First-principles data

With r2SCAN meta-GGA, we obtain for rhombohedral ZnGa4P4S (space group R3m) (under biaxial strain of +0.5% in the (11-20) plane) a static relative permittivity of 11.0.
With DFT (PBEsol), we obtain for trigonal GaAl5PAs5 (space group P3m1) (under biaxial strain of -1.2% in the (0001) plane) a static relative permittivity of 11.8.
Calculations on orthorhombic Li2AgAuTiS4 (space group I222) with DFT (PBEsol) yield a static relative permittivity of 9.0.
Calculations on anticotunnite Li2O (uniaxially strained by +1% along [010]) with DFT (PBEsol) yield a static relative permittivity of 14.2. As measured, unstrained Li2O (Fm-3m) has a static permittivity of 6 (at 7-15 GHz, before irradiation, microwave cavity perturbation).
With r²SCAN+D3(BJ)-ATM, we obtain for orthorhombic K2Li2TiSe4 (space group C222) a static relative permittivity of 9.4.
With DFT (PBEsol), we obtain for GaAsS4 (space group I-4) (on the lattice of InAsS4) a static relative permittivity of 9.2.
Calculations on Al5As2P3 (space group R3m) with DFT (PBEsol) yield a static relative permittivity of 10.9.
With r2SCAN meta-GGA, we obtain for trigonal Ca2H3Br (space group P-3m1) a static relative permittivity of 13.5.
Calculations on orthorhombic SrO3 (space group Aea2) (shear strain of +3% between the [100] and [010] directions) with DFT (PBEsol) yield a static relative permittivity of 10.2.
Calculations on triclinic ZnLuGaSe2STe (space group P1) with r2SCAN meta-GGA yield a static relative permittivity of 13.0.
With DFT (PBEsol), we obtain for orthorhombic ordered Mg0.5Cd0.5O (space group Pmmn) a static relative permittivity of 20.4.
With r2SCAN meta-GGA, we obtain for Ruddlesden-Popper Ba2SnO4 (space group I4/mmm) (+1.6% biaxial strain in the (001) plane) a static relative permittivity of 19.4.
Calculations on pyrite-type SiO2 (space group Pa-3) (pressurized to 1.5 GPa) with AM05 yield a static relative permittivity of 14.4. When SiO2 (amorphous, vitreous silica) at ambient pressure is measured, the static permittivity is 3.8 (293 K).
Calculations on rhombohedral NaIBr2 (space group R-3m) with DFT (PBEsol) (remark: doubtful) yield a static relative permittivity of 7.8.
Calculations on cubic ordered Mg0.75Hg0.25Se (space group P-43m) with DFT (PBEsol) yield a static relative permittivity of 9.8.
With r2SCAN meta-GGA, we obtain for monoclinic ScS2 (space group C2/m) a static relative permittivity of 13.7.
With DFT (PBEsol), we obtain for monoclinic Mg2ZnN2 (space group C2/m) (remark: doubtful) a static relative permittivity of 12.6.
Calculations on Y2HfO5 (space group C2/c) with DFT (PBEsol) yield a static relative permittivity of 19.2.
With r2SCAN meta-GGA, we obtain for alpha-quartz GeO2 (space group P3121) (+0.8% uniaxial strain along [1-100]) a static relative permittivity of 5.9. As measured, unstrained GeO2 (phase not stated) has a static permittivity of 7.44 (in the basal plane, 298 K, infrared).
Calculations on rhombohedral Zn3Al2S5Se (space group R3) ((0001) biaxial strain, ε∥ = -1.5%, ε⊥ = 0) with r2SCAN meta-GGA yield a static relative permittivity of 8.0.
With DFT (PBEsol), we obtain for tetragonal ordered Zn0.5Cd0.5S (space group P-4m2) a static relative permittivity of 9.6.
Calculations on monoclinic AgCd2GaSeS3 (space group Cm) with r2SCAN meta-GGA yield a static relative permittivity of 9.5.
With DFT (PBEsol), we obtain for orthorhombic Lu3TaO7 (space group C2221) a static relative permittivity of 23.0.
Calculations on tetragonal Ga4SiO4 (space group I-4) with r2SCAN meta-GGA yield a static relative permittivity of 9.4.